DFT results

Compound	System	Theory	Remark	Result
amorphous InGaZnO4	O atom (neighbours Zn at 1.92 Å (which has 4 O), In at 2.09 Å (5 O), In at 2.13 Å (5 O); 2.6 Å from the defect) at an O vacancy (charge +1; the missing O was bonded to 2 In, 1 Ga and 1 Zn; nearest metals In at 1.8 Å, In at 2.1 Å, Ga at 2.1 Å, Zn at 2.7 Å and In at 3.1 Å)	HSE06 on r2SCAN geometries	not checked against measurements; a learned potential made the glass	isotropic ¹⁷O hyperfine coupling -86.0 MHz; principal ¹⁷O hyperfine value (smallest in size) -76.0 MHz; principal ¹⁷O hyperfine value (middle in size) -77.0 MHz; principal ¹⁷O hyperfine value (largest in size) -105 MHz
gaseous PtH(SiH3)Cl2(CO)2	-	ωB97X-D3(BJ)	-	dipole moment 5.07 D
one tin atom incorporated on the iridium sublattice of IrSi at 0.6 Å below the silicon-terminated (011) face	tin atom shifts off its nominal site on relaxing, crystal axes b < a < c	RPBE on rescaled rev-vdW-DF2 geometries	the same calculation in rev-vdW-DF2 missed its lab check on pure metals; metastable, as the impurity lies lower away from the site; reference state: a whole plane shifted sideways, so it may depend on the slab's size; reference state: metastable, as a structure with a displaced host atom lies lower	segregation energy (from the like site 3.5 Å deep, negative if this site is favored) -1.73 eV
RhCl(CO)₂* → Rh(CO)₂* + Cl* on Rh(111) precovered with 23.8 B/nm²	periodic surface cell of 1.01 square nanometres	optB88-vdW//rev-vdW-DF2	the same calculation in rev-vdW-DF2 missed its lab check on clean surfaces' barriers; the surface itself rearranges; an adsorbed state may be short-lived; it may split as it lands; the layer has a lower arrangement that the search missed; the barrier may be too high, as the path starts above the reactants' lowest state; the saddle has no imaginary mode on a rigid slab; the layer rearranges into a lower form than its reference	activation barrier from the adsorbed reactant 0.25 eV
clean Ru(0001)	reaction HfCp(NMe2)3 → Hf(C5H5)(NMe2)2* + NMe2* (HfCp(NMe2)3 = (cyclopentadienyl)tris(dimethylamido)hafnium) at a full inhibitor layer of acetylacetone (enol) (bound by Hacac → C5H7O2* + ½ H2; 2.5 per nm²), in-plane cell area 1.57 nm², pressure of the gas 10 Pa	transition-state theory on optB88-vdW//r2SCAN+rVV10	not checked against measurements; an unconfirmed saddle; the inhibitors move aside, over an unknown barrier; with estimated vibrations	log10 of the net rate per site in s⁻¹, ignoring competing reactions (150 °C) -25.1; log10 of the net rate per site in s⁻¹, ignoring competing reactions (250 °C) -21.7; log10 of the net rate per site in s⁻¹, ignoring competing reactions (350 °C) -19.6
dried amorphous SiO2, with strained, exposed Si and 1.4 free OH per nm²	C atom (in CH3; bonded to 3 H, and to Si of the surface) of reacted AlMe2Cl (split into CH3AlCl (on O) and CH3 (on Si)), coverage 0.69 per nm²	r2SCAN ΔSCF on r2SCAN+rVV10 geometries	not checked against measurements; one small patch, and a learned potential made the glass; the surface is metastable, as it has a lower form; other products may be lower	core-level C 1s binding-energy shift (relative to C bonded to 3 H and Al in gaseous AlMe2Cl) 0.61 eV; initial-state part of the C 1s shift (relative to C bonded to 3 H and Al in gaseous AlMe2Cl) 1.21 eV; final-state (screening) part of the C 1s shift (relative to C bonded to 3 H and Al in gaseous AlMe2Cl) -0.60 eV
vacant O site in amorphous In–Ga–Zn oxide (In:Ga:Zn = 5:1:6)	realization no. 3 of the 162-atom cell	r²SCAN	a learned potential made the glass; not checked against measurements; the RPA puts such levels lower in energy; the neutral vacancy may ionise in a larger cell	transition level below conduction band (+2/0, between each charge's most stable site) -0.67 eV
surface-bound CHCHCHCHC on silicon-terminated tetragonal MoSi₂(112)	-	rev-vdW-DF2	this method missed its lab check; the surface itself rearranges	formation energy (against CH4(g) and H2(g)) 5.08 eV
hcp Ru(0001) / L12 Al3Li(111) junction	bottom → top, 4:1 surface cells, ε_max = 2.3%, close-packed rows ∥	r²SCAN	an idealized interface	net Bader charge per area of the lower Ru -13.9 e/nm²; net Bader charge per area of the upper Al3Li 13.9 e/nm²
splitting of the germanium–hydrogen bond of GeH(SiH₃)F–H (a cluster mimicking SiGe) by solvent water	associative pathway in pure water, 3 extra explicit H2O	PBE0-D3(BJ)/SMD//B3LYP-D4	this method missed its lab check; ωB97M-V's barriers for Ge and SiGe are far above those from measured etch rates	Gibbs energy barrier at 25 °C (largest rise from the reactants or any minimum reached first) 123.9 kJ/mol; log10 of the Eyring rate per bond in s⁻¹ (25 °C, in pure water) -8.9
amorphous In-Ga mixed oxide with a molar In-to-Ga ratio of 1:1	Ga atom (bonded to 5 O; 2.33 Å from the defect) at interstitial H (charge -1; as a hydroxyl; nearest metals Ga at 2.3 Å, In at 2.5 Å, In at 2.7 Å, In at 2.7 Å and In at 2.9 Å)	r²SCAN	not checked against measurements; a learned potential made the glass; metals trap two of the electrons, and in HSE06 such forms are almost never as stable as charge +1; without the cell's charged background, about 0.2 eV higher per unit of positive charge; with the core hole its sign may differ	initial-state Ga 1s binding-energy shift (relative to its element's mean in the defect-free film) 0.24 eV; initial-state Ga 1s binding-energy shift (relative to the same atom without the defect) 0.01 eV
F–P bond cleavage in PF* to form F* and P* on Ni-terminated δ-Ni₂Si(100) (axis convention b < a < c)	-	r2SCAN+rVV10//rev-vdW-DF2	not checked against measurements; the surface itself rearranges	reaction energy (each species adsorbed separately) -0.53 eV